At the HSE06 on r²SCAN geometries level, an O atom (bonded to 2 In and 1 Ga; 3.04 Å from the defect) at interstitial H (charge +1; as a hydroxyl; nearest metals In at 2.7 Å, In at 2.7 Å, In at 2.7 Å, Ga at 3.0 Å and In at 3.3 Å) in amorphous indium-gallium oxide (1:1 In:Ga) (remark: such values missed their lab check; a learned potential made the glass) shows a ¹⁷O quadrupolar coupling constant C_Q of 6.11 MHz.